Formula  System  Functional  Remark  Result
the gas-phase protolysis Rh(EtCp)(cod) + N2H4 → Rh(NH2NH)(cod) + EtCpH  EtCpH: 1-ethylcyclopentadiene, cod: 1,5-cyclooctadiene  transition-state theory with Eckart tunneling on PBE0-D3(BJ)//ωB97X-D3(BJ)  the same calculation in ωB97M-V missed its lab check on rates  decadic logarithm of the reaction rate constant in cm³ per molecule per second at 100 °C in the high-pressure limit -31.5; decadic logarithm of the reaction rate constant in cm³ per molecule per second at 200 °C in the high-pressure limit -28.0; decadic logarithm of the reaction rate constant in cm³ per molecule per second at 300 °C in the high-pressure limit -25.6; decadic logarithm of the reaction rate constant in cm³ per molecule per second at 400 °C in the high-pressure limit -24.0
the gas-phase protolysis TiBr4 + CH3SH → Ti(CH3S)Br3 + HBr  -  transition-state theory with Eckart tunneling on PW6B95-D3(BJ)//ωB97X-D3(BJ)  the same calculation in ωB97M-V missed its lab check on rates  decadic logarithm of the reaction rate constant in cm³ per molecule per second at 100 °C in the high-pressure limit -23.8; decadic logarithm of the reaction rate constant in cm³ per molecule per second at 200 °C in the high-pressure limit -21.7; decadic logarithm of the reaction rate constant in cm³ per molecule per second at 300 °C in the high-pressure limit -20.2; decadic logarithm of the reaction rate constant in cm³ per molecule per second at 400 °C in the high-pressure limit -19.2
the gas-phase oxidative addition Rh(EtCp)(CO) + H2O → RhH(EtCp)(OH)(CO)  -  transition-state theory with Eckart tunneling on PW6B95-D3(BJ)//ωB97X-D3(BJ)  the same calculation in ωB97M-V missed its lab check on rates; may be far slower at low pressure  decadic logarithm of the reaction rate constant in cm³ per molecule per second at 100 °C in the high-pressure limit -17.1; decadic logarithm of the reaction rate constant in cm³ per molecule per second at 200 °C in the high-pressure limit -16.5; decadic logarithm of the reaction rate constant in cm³ per molecule per second at 300 °C in the high-pressure limit -16.0; decadic logarithm of the reaction rate constant in cm³ per molecule per second at 400 °C in the high-pressure limit -15.7
gas-phase ligand-exchange reaction AlH2F + SiH4 → AlH3 + SiH3F  -  transition-state theory with Eckart tunneling on CCSD(T)//ωB97X-D3(BJ)  not checked against measurements  decadic logarithm of the reaction rate constant in cm³ per molecule per second at 100 °C in the high-pressure limit -21.3; decadic logarithm of the reaction rate constant in cm³ per molecule per second at 200 °C in the high-pressure limit -19.5; decadic logarithm of the reaction rate constant in cm³ per molecule per second at 300 °C in the high-pressure limit -18.3; decadic logarithm of the reaction rate constant in cm³ per molecule per second at 400 °C in the high-pressure limit -17.4
gas-phase ligand-exchange reaction ReF6 + TiCl4 → ReClF5 + TiCl3F  -  transition-state theory with Eckart tunneling on ωB97M-V//ωB97X-D3(BJ)  not checked against measurements; strong spin-orbit coupling is left out  decadic logarithm of the reaction rate constant in cm³ per molecule per second at 100 °C in the high-pressure limit -22.8; decadic logarithm of the reaction rate constant in cm³ per molecule per second at 200 °C in the high-pressure limit -21.1; decadic logarithm of the reaction rate constant in cm³ per molecule per second at 300 °C in the high-pressure limit -20.1; decadic logarithm of the reaction rate constant in cm³ per molecule per second at 400 °C in the high-pressure limit -19.3
gas-phase protolysis Ti(N(CH3)2)3Cp + HI → Ti(N(CH3)2)3I + CpH  -  transition-state theory with Eckart tunneling on r²SCAN-D4//ωB97X-D3(BJ)  the same calculation in ωB97M-V missed its lab check on rates; a far lower saddle may exist  decadic logarithm of the reaction rate constant in cm³ per molecule per second at 100 °C in the high-pressure limit -24.8; decadic logarithm of the reaction rate constant in cm³ per molecule per second at 200 °C in the high-pressure limit -22.5; decadic logarithm of the reaction rate constant in cm³ per molecule per second at 300 °C in the high-pressure limit -21.0; decadic logarithm of the reaction rate constant in cm³ per molecule per second at 400 °C in the high-pressure limit -20.0
gas-phase protolysis Pt(MeCp)(CH3)3 + CH3C(O)OH → Pt(CH3C(O)O)(MeCp)(CH3)2 + CH4  -  transition-state theory with Eckart tunneling on r²SCAN-D4//ωB97X-D3(BJ)  the same calculation in ωB97M-V missed its lab check on rates  decadic logarithm of the reaction rate constant in cm³ per molecule per second at 100 °C in the high-pressure limit -27.5; decadic logarithm of the reaction rate constant in cm³ per molecule per second at 200 °C in the high-pressure limit -25.1; decadic logarithm of the reaction rate constant in cm³ per molecule per second at 300 °C in the high-pressure limit -23.4; decadic logarithm of the reaction rate constant in cm³ per molecule per second at 400 °C in the high-pressure limit -22.2
bimolecular gas-phase exchange reaction Mo(CH2CHCH2)4 + SiH3N(CH3)2 → Mo(CH2CHCH2)3(N(CH3)2) + SiH3CH2CHCH2  -  transition-state theory with Eckart tunneling on r²SCAN-D4//ωB97X-D3(BJ)  not checked against measurements; part of the path wasn't followed, so the barrier may be higher  decadic logarithm of the reaction rate constant in cm³ per molecule per second at 100 °C in the high-pressure limit -45.8; decadic logarithm of the reaction rate constant in cm³ per molecule per second at 200 °C in the high-pressure limit -39.5; decadic logarithm of the reaction rate constant in cm³ per molecule per second at 300 °C in the high-pressure limit -35.4; decadic logarithm of the reaction rate constant in cm³ per molecule per second at 400 °C in the high-pressure limit -32.5
gas-phase reaction NbCl4I + HI → NbCl3I2 + HCl  -  transition-state theory with Eckart tunneling on r²SCAN-D4//ωB97X-D3(BJ)  the same calculation in ωB97M-V missed its lab check on rates  decadic logarithm of the reaction rate constant in cm³ per molecule per second at 100 °C in the high-pressure limit -16.5; decadic logarithm of the reaction rate constant in cm³ per molecule per second at 200 °C in the high-pressure limit -15.9; decadic logarithm of the reaction rate constant in cm³ per molecule per second at 300 °C in the high-pressure limit -15.5; decadic logarithm of the reaction rate constant in cm³ per molecule per second at 400 °C in the high-pressure limit -15.2
gas-phase ligand-exchange reaction HfH2(CH3O)2 + AlH3 → HfH3(CH3O) + AlH2(CH3O)  -  transition-state theory with Eckart tunneling on PBE0-D3(BJ)//ωB97X-D3(BJ)  not checked against measurements; in ωB97M-V at 300 °C it's limited by the products' separation, so only an upper bound; overstated, as the saddle lies below the reactants; the pair may be trapped as a complex  decadic logarithm of the reaction rate constant in cm³ per molecule per second at 100 °C in the high-pressure limit -19.1; decadic logarithm of the reaction rate constant in cm³ per molecule per second at 200 °C in the high-pressure limit -16.9; decadic logarithm of the reaction rate constant in cm³ per molecule per second at 300 °C in the high-pressure limit -15.4; decadic logarithm of the reaction rate constant in cm³ per molecule per second at 400 °C in the high-pressure limit -14.4
RhH(CO)3 + N2H4 → RhH(NH2)2(CO)3 (gas phase, oxidative addition)  -  transition-state theory with Eckart tunneling on ωB97M-V//ωB97X-D3(BJ)  this method missed its lab check on rates; spin-contaminated; may be far slower at low pressure  decadic logarithm of the reaction rate constant in cm³ per molecule per second at 100 °C in the high-pressure limit -44.1; decadic logarithm of the reaction rate constant in cm³ per molecule per second at 200 °C in the high-pressure limit -37.5; decadic logarithm of the reaction rate constant in cm³ per molecule per second at 300 °C in the high-pressure limit -33.1; decadic logarithm of the reaction rate constant in cm³ per molecule per second at 400 °C in the high-pressure limit -30.0
gas-phase ligand exchange NbH3Cp2 + SiH2Cl2 → NbH2Cp2Cl + SiH3Cl  -  transition-state theory with Eckart tunneling on PW6B95-D3(BJ)//ωB97X-D3(BJ)  not checked against measurements; part of the path wasn't followed, so the barrier may be higher  decadic logarithm of the reaction rate constant in cm³ per molecule per second at 100 °C in the high-pressure limit -25.3; decadic logarithm of the reaction rate constant in cm³ per molecule per second at 200 °C in the high-pressure limit -23.1; decadic logarithm of the reaction rate constant in cm³ per molecule per second at 300 °C in the high-pressure limit -21.6; decadic logarithm of the reaction rate constant in cm³ per molecule per second at 400 °C in the high-pressure limit -20.6
(EtCp)Rh(CO)2 + CH3CH2OH gas-phase protolysis to Rh(CH3CH2O)(CO)2 + EtCpH  EtCpH: 1-ethylcyclopentadiene  transition-state theory with Eckart tunneling on ωB97M-V//ωB97X-D3(BJ)  this method missed its lab check on rates  decadic logarithm of the reaction rate constant in cm³ per molecule per second at 100 °C in the high-pressure limit -30.4; decadic logarithm of the reaction rate constant in cm³ per molecule per second at 200 °C in the high-pressure limit -26.9; decadic logarithm of the reaction rate constant in cm³ per molecule per second at 300 °C in the high-pressure limit -24.9; decadic logarithm of the reaction rate constant in cm³ per molecule per second at 400 °C in the high-pressure limit -23.5
gas-phase insertion reaction of SiF2 with VOCl3 giving VO(SiClF2)Cl2  -  transition-state theory with Eckart tunneling on PW6B95-D3(BJ)//ωB97X-D3(BJ)  the same calculation in ωB97M-V missed its lab check on rates; may be far slower at low pressure  decadic logarithm of the reaction rate constant in cm³ per molecule per second at 100 °C in the high-pressure limit -14.9; decadic logarithm of the reaction rate constant in cm³ per molecule per second at 200 °C in the high-pressure limit -14.7; decadic logarithm of the reaction rate constant in cm³ per molecule per second at 300 °C in the high-pressure limit -14.6; decadic logarithm of the reaction rate constant in cm³ per molecule per second at 400 °C in the high-pressure limit -14.5
gas-phase reaction SiCl(NH2)3 + NH3 → Si(NH2)4 + HCl  -  transition-state theory with Eckart tunneling on PW6B95-D3(BJ)//ωB97X-D3(BJ)  the same calculation in ωB97M-V missed its lab check on rates  decadic logarithm of the reaction rate constant in cm³ per molecule per second at 100 °C in the high-pressure limit -18.3; decadic logarithm of the reaction rate constant in cm³ per molecule per second at 200 °C in the high-pressure limit -17.4; decadic logarithm of the reaction rate constant in cm³ per molecule per second at 300 °C in the high-pressure limit -16.8; decadic logarithm of the reaction rate constant in cm³ per molecule per second at 400 °C in the high-pressure limit -16.4
gas-phase reaction SiCl(OH)3 + H2O → Si(OH)4 + HCl  -  transition-state theory with Eckart tunneling on ωB97M-V//ωB97X-D3(BJ)  this method missed its lab check on rates; part of the path wasn't followed, so the barrier may be higher  decadic logarithm of the reaction rate constant in cm³ per molecule per second at 100 °C in the high-pressure limit -21.4; decadic logarithm of the reaction rate constant in cm³ per molecule per second at 200 °C in the high-pressure limit -19.9; decadic logarithm of the reaction rate constant in cm³ per molecule per second at 300 °C in the high-pressure limit -18.9; decadic logarithm of the reaction rate constant in cm³ per molecule per second at 400 °C in the high-pressure limit -18.2
gas-phase reaction Mo(NH2)F5 + NH3 → Mo(NH2)2F4 + HF  -  transition-state theory with Eckart tunneling on ωB97M-V//ωB97X-D3(BJ)  this method missed its lab check on rates  decadic logarithm of the reaction rate constant in cm³ per molecule per second at 100 °C in the high-pressure limit -20.1; decadic logarithm of the reaction rate constant in cm³ per molecule per second at 200 °C in the high-pressure limit -18.9; decadic logarithm of the reaction rate constant in cm³ per molecule per second at 300 °C in the high-pressure limit -18.0; decadic logarithm of the reaction rate constant in cm³ per molecule per second at 400 °C in the high-pressure limit -17.4
the gas-phase oxidative addition MoBr4 + CH3OH → MoH(CH3O)Br4  -  transition-state theory with Eckart tunneling on PBE0-D3(BJ)//ωB97X-D3(BJ)  the same calculation in ωB97M-V missed its lab check on rates; spin-contaminated; needs a change of spin, so may be far slower; may be far slower at low pressure  log10 k (k in cm³ molecule⁻¹ s⁻¹, 100 °C, singlet path, high-pressure limit) -40.5; log10 k (k in cm³ molecule⁻¹ s⁻¹, 200 °C, singlet path, high-pressure limit) -34.9; log10 k (k in cm³ molecule⁻¹ s⁻¹, 300 °C, singlet path, high-pressure limit) -31.2; log10 k (k in cm³ molecule⁻¹ s⁻¹, 400 °C, singlet path, high-pressure limit) -28.5
gas-phase ligand-exchange reaction Mo(CH3)3F3 + Al(CH3)3 → Mo(CH3)4F2 + Al(CH3)2F  -  transition-state theory with Eckart tunneling on PW6B95-D3(BJ)//ωB97X-D3(BJ)  not checked against measurements; in ωB97M-V at 300 °C it's limited by collisions, so only an upper bound; overstated, as the saddle lies below the reactants  decadic logarithm of the reaction rate constant in cm³ per molecule per second at 100 °C in the high-pressure limit -9.5; decadic logarithm of the reaction rate constant in cm³ per molecule per second at 200 °C in the high-pressure limit -9.5; decadic logarithm of the reaction rate constant in cm³ per molecule per second at 300 °C in the high-pressure limit -9.5; decadic logarithm of the reaction rate constant in cm³ per molecule per second at 400 °C in the high-pressure limit -9.7
gas-phase ligand-exchange reaction InH2Cl + SiH4 → InH3 + SiH3Cl  -  transition-state theory with Eckart tunneling on r²SCAN-D4//ωB97X-D3(BJ)  not checked against measurements  decadic logarithm of the reaction rate constant in cm³ per molecule per second at 100 °C in the high-pressure limit -22.6; decadic logarithm of the reaction rate constant in cm³ per molecule per second at 200 °C in the high-pressure limit -20.5; decadic logarithm of the reaction rate constant in cm³ per molecule per second at 300 °C in the high-pressure limit -19.0; decadic logarithm of the reaction rate constant in cm³ per molecule per second at 400 °C in the high-pressure limit -18.0
gas-phase addition pathway from WO2Cl2 + HF to WO(OH)Cl2F  -  transition-state theory with Eckart tunneling on r²SCAN-D4//ωB97X-D3(BJ)  not checked against measurements; part of the path wasn't followed, so the barrier may be higher; may be far slower at low pressure  decadic logarithm of the reaction rate constant in cm³ per molecule per second at 100 °C in the high-pressure limit -15.3; decadic logarithm of the reaction rate constant in cm³ per molecule per second at 200 °C in the high-pressure limit -14.9; decadic logarithm of the reaction rate constant in cm³ per molecule per second at 300 °C in the high-pressure limit -14.6; decadic logarithm of the reaction rate constant in cm³ per molecule per second at 400 °C in the high-pressure limit -14.4
the gas-phase protolysis SiH2ClOCH3 + CH3OH → SiH2(OCH3)2 + HCl  -  transition-state theory with Eckart tunneling on ωB97M-V//ωB97X-D3(BJ)  this method missed its lab check on rates; part of the path wasn't followed, so the barrier may be higher  decadic logarithm of the reaction rate constant in cm³ per molecule per second at 100 °C in the high-pressure limit -21.6; decadic logarithm of the reaction rate constant in cm³ per molecule per second at 200 °C in the high-pressure limit -20.1; decadic logarithm of the reaction rate constant in cm³ per molecule per second at 300 °C in the high-pressure limit -19.2; decadic logarithm of the reaction rate constant in cm³ per molecule per second at 400 °C in the high-pressure limit -18.5
gas-phase ligand-exchange reaction Ni(CH2CHCH2)2 + SiCl(CH3)3 → Ni(CH2CHCH2)Cl + Si(CH2CHCH2)(CH3)3  -  transition-state theory with Eckart tunneling on r²SCAN-D4//ωB97X-D3(BJ)  not checked against measurements  decadic logarithm of the reaction rate constant in cm³ per molecule per second at 100 °C in the high-pressure limit -29.7; decadic logarithm of the reaction rate constant in cm³ per molecule per second at 200 °C in the high-pressure limit -26.6; decadic logarithm of the reaction rate constant in cm³ per molecule per second at 300 °C in the high-pressure limit -24.6; decadic logarithm of the reaction rate constant in cm³ per molecule per second at 400 °C in the high-pressure limit -23.1
the gas-phase protolysis Ru(OH)2Cl2 + H2O → Ru(OH)3Cl + HCl  -  transition-state theory with Eckart tunneling on CCSD(T)//ωB97X-D3(BJ)  the same calculation in ωB97M-V missed its lab check on rates; overstated, as the saddle lies below the reactants; its basis overbinds saddles with such heavy atoms, so the barrier is probably too low  decadic logarithm of the reaction rate constant in cm³ per molecule per second at 100 °C in the high-pressure limit -13.4; decadic logarithm of the reaction rate constant in cm³ per molecule per second at 200 °C in the high-pressure limit -13.4; decadic logarithm of the reaction rate constant in cm³ per molecule per second at 300 °C in the high-pressure limit -13.4; decadic logarithm of the reaction rate constant in cm³ per molecule per second at 400 °C in the high-pressure limit -13.4